Computed values

## RbAg2SbCl6 (R3)
r2SCAN+rVV10 shifted to the HSE06 gap results
long-wavelength limit of the optical refractive index n∞: 1.95
high-frequency dielectric constant: 3.79
refractive index at 589 nm: 2.01
optical anisotropy Δn in the long-wavelength limit: 0.037
birefringence at 589 nm: 0.047
constringence: 19

## InI₂Br (P1, triclinic)
r2SCAN+rVV10 shifted to the HSE06 gap results
long-wavelength limit of the optical refractive index n∞: 2.21
high-frequency dielectric constant: 4.89
refractive index at 589 nm: 2.36
optical anisotropy Δn in the long-wavelength limit: 0.060
birefringence at 589 nm: 0.074
photon energy at which the direct absorption coefficient reaches 1 μm⁻¹: 2.86 eV

## HgMnI₃ (P-1, triclinic)
r2SCAN+U+rVV10 shifted to the HSE06 gap results
long-wavelength limit of the optical refractive index n∞: 2.25
high-frequency dielectric constant: 5.06
refractive index at 589 nm: 2.46
optical anisotropy Δn in the long-wavelength limit: 0.405
birefringence at 589 nm: 0.661
constringence: 5.2

## Mg₂RuH₄ (Cmcm, orthorhombic)
r2SCAN shifted to the HSE06 gap results
long-wavelength limit of the optical refractive index n∞: 2.43
high-frequency dielectric constant: 5.90
refractive index at 589 nm: 2.61
optical anisotropy Δn in the long-wavelength limit: 0.225
birefringence at 589 nm: 0.331
photon energy at which the direct absorption coefficient reaches 1 μm⁻¹: 2.97 eV

## CsLiPaSe₃ (Cmcm, orthorhombic)
r2SCAN+rVV10 shifted to the HSE06 gap results
long-wavelength limit of the optical refractive index n∞: 2.16
high-frequency dielectric constant: 4.68
refractive index at 589 nm: 2.26
optical anisotropy Δn in the long-wavelength limit: 0.156
birefringence at 589 nm: 0.192
photon energy at which the direct absorption coefficient reaches 1 μm⁻¹: 2.65 eV

## La₂AgCuO₂Se₂ (P-4m2, tetragonal)
r2SCAN shifted to the HSE06 gap results
long-wavelength limit of the optical refractive index n∞: 2.56
high-frequency dielectric constant: 6.56
refractive index at 589 nm: 2.76
optical anisotropy Δn in the long-wavelength limit: 0.031
birefringence at 589 nm: 0.065
photon energy at which the direct absorption coefficient reaches 1 μm⁻¹: 2.42 eV

## YMgAlSe₄ (Imma, orthorhombic)
r2SCAN+rVV10 shifted to the HSE06 gap results
long-wavelength limit of the optical refractive index n∞: 2.48
high-frequency dielectric constant: 6.16
refractive index at 589 nm: 2.64
optical anisotropy Δn in the long-wavelength limit: 0.019
birefringence at 589 nm: 0.083
photon energy at which the direct absorption coefficient reaches 1 μm⁻¹: 2.49 eV

## Pb2TiF8 (C2/m)
r2SCAN shifted to the HSE06 gap results
long-wavelength limit of the optical refractive index n∞: 1.71
high-frequency dielectric constant: 2.91
refractive index at 589 nm: 1.73
optical anisotropy Δn in the long-wavelength limit: 0.044
birefringence at 589 nm: 0.047
constringence: 35

## Eu2H2IBr (P4mm)
r2SCAN+rVV10 shifted to the HSE06 gap results
long-wavelength limit of the optical refractive index n∞: 2.13
high-frequency dielectric constant: 4.55
refractive index at 589 nm: 2.27
optical anisotropy Δn in the long-wavelength limit: 0.024
birefringence at 589 nm: 0.039
photon energy at which the direct absorption coefficient reaches 1 μm⁻¹: 2.58 eV

## Na₂Cr₂SnS₆ (C2/m, monoclinic)
r2SCAN shifted to the HSE06 gap results
long-wavelength limit of the optical refractive index n∞: 2.53
high-frequency dielectric constant: 6.42
refractive index at 589 nm: 2.77
optical anisotropy Δn in the long-wavelength limit: 0.314
birefringence at 589 nm: 0.455
constringence: 6.8

## AgAsOS (P2₁, monoclinic)
r2SCAN shifted to the HSE06 gap results
long-wavelength limit of the optical refractive index n∞: 2.31
high-frequency dielectric constant: 5.36
refractive index at 589 nm: 2.46
optical anisotropy Δn in the long-wavelength limit: 0.094
birefringence at 589 nm: 0.134
constringence: 10

## Pb₃S₂Cl₂ (C2/m, monoclinic)
r2SCAN+rVV10 shifted to the HSE06 gap results
long-wavelength limit of the optical refractive index n∞: 2.41
high-frequency dielectric constant: 5.83
refractive index at 589 nm: 2.61
optical anisotropy Δn in the long-wavelength limit: 0.303
birefringence at 589 nm: 0.423
photon energy at which the direct absorption coefficient reaches 1 μm⁻¹: 2.74 eV

## Nb₄P₂S₂₁ (C2, monoclinic)
r2SCAN+rVV10 shifted to the HSE06 gap results
long-wavelength limit of the optical refractive index n∞: 2.50
high-frequency dielectric constant: 6.27
refractive index at 589 nm: 2.68
optical anisotropy Δn in the long-wavelength limit: 0.197
birefringence at 589 nm: 0.286
photon energy at which the direct absorption coefficient reaches 1 μm⁻¹: 2.53 eV

## C₁₂H₈FeN₂ (P2₁/m, monoclinic)
r2SCAN+rVV10 shifted to the HSE06 gap results
long-wavelength limit of the optical refractive index n∞: 1.83
high-frequency dielectric constant: 3.35
refractive index at 589 nm: 1.87
optical anisotropy Δn in the long-wavelength limit: 0.113
birefringence at 589 nm: 0.138
constringence: 30

## MgP8N14 (Cmcm)
r2SCAN shifted to the HSE06 gap results
long-wavelength limit of the optical refractive index n∞: 1.99
high-frequency dielectric constant: 3.95
refractive index at 589 nm: 2.02
optical anisotropy Δn in the long-wavelength limit: 0.007
birefringence at 589 nm: 0.009
constringence: 48

## NaNpSn₂Cl₈ (P-1, triclinic)
r2SCAN+rVV10 shifted to the HSE06 gap results
long-wavelength limit of the optical refractive index n∞: 1.88
high-frequency dielectric constant: 3.55
refractive index at 589 nm: 1.93
optical anisotropy Δn in the long-wavelength limit: 0.073
birefringence at 589 nm: 0.088
constringence: 24

## AgMnBr₅ (P1, triclinic)
r2SCAN+U+rVV10 shifted to the HSE06 gap results
long-wavelength limit of the optical refractive index n∞: 3.03
high-frequency dielectric constant: 9.18
refractive index at 589 nm: 1.85
optical anisotropy Δn in the long-wavelength limit: 0.761
birefringence at 589 nm: 0.969
photon energy at which the direct absorption coefficient reaches 1 μm⁻¹: 0.93 eV

## GaGeI3 (Cmcm)
r2SCAN+rVV10 shifted to the HSE06 gap results
long-wavelength limit of the optical refractive index n∞: 2.93
high-frequency dielectric constant: 8.59
refractive index at 589 nm: 3.40
optical anisotropy Δn in the long-wavelength limit: 0.134
birefringence at 589 nm: 0.230
photon energy at which the direct absorption coefficient reaches 1 μm⁻¹: 2.55 eV

## Mn₂TiO₄ (manganese orthotitanate) (P4₃22, tetragonal)
r2SCAN+U shifted to the HSE06 gap results
long-wavelength limit of the optical refractive index n∞: 2.15
high-frequency dielectric constant: 4.61
refractive index at 589 nm: 2.25
optical anisotropy Δn in the long-wavelength limit: 0.018
birefringence at 589 nm: 0.024
constringence: 13

## Ho₃NSe₃ (C2/c, monoclinic)
r2SCAN shifted to the HSE06 gap results
long-wavelength limit of the optical refractive index n∞: 2.55
high-frequency dielectric constant: 6.51
refractive index at 589 nm: 2.74
optical anisotropy Δn in the long-wavelength limit: 0.062
birefringence at 589 nm: 0.079
photon energy at which the direct absorption coefficient reaches 1 μm⁻¹: 2.98 eV

## Y₂Mo₂O₇ (I4₁/a, tetragonal)
r2SCAN+U shifted to the HSE06 gap results
long-wavelength limit of the optical refractive index n∞: 2.37
high-frequency dielectric constant: 5.62
refractive index at 589 nm: 2.26
optical anisotropy Δn in the long-wavelength limit: 0.008
birefringence at 589 nm: 0.032
photon energy at which the direct absorption coefficient reaches 1 μm⁻¹: 1.45 eV

## HfNI (hafnium nitride iodide) (Pmmn, orthorhombic)
r2SCAN+rVV10 shifted to the HSE06 gap results
long-wavelength limit of the optical refractive index n∞: 2.39
high-frequency dielectric constant: 5.71
refractive index at 589 nm: 2.52
optical anisotropy Δn in the long-wavelength limit: 0.269
birefringence at 589 nm: 0.344
photon energy at which the direct absorption coefficient reaches 1 μm⁻¹: 2.84 eV

## Rb3CuF5 (P4/mbm)
r2SCAN shifted to the HSE06 gap results
long-wavelength limit of the optical refractive index n∞: 1.45
high-frequency dielectric constant: 2.09
refractive index at 589 nm: 1.45
optical anisotropy Δn in the long-wavelength limit: 0.008
birefringence at 589 nm: 0.009
constringence: 81

## Na₄Y₃BiO₈ (R-3m, rhombohedral)
r2SCAN shifted to the HSE06 gap + SOC results
long-wavelength limit of the optical refractive index n∞: 1.97
high-frequency dielectric constant: 3.86
refractive index at 589 nm: 2.03
optical anisotropy Δn in the long-wavelength limit: 0.123
birefringence at 589 nm: 0.132
constringence: 21